First-principles data

Task: estimate the r2SCAN+rVV10 result for monoclinic FeInIrS$_5$ (space group Cc).
Answer: magnetic moment 0.00 μB per atom

Q: What does r2SCAN+U give for Ti2O3 (space group Fddd)?
A: The magnetic moment is 0.00 μB per atom.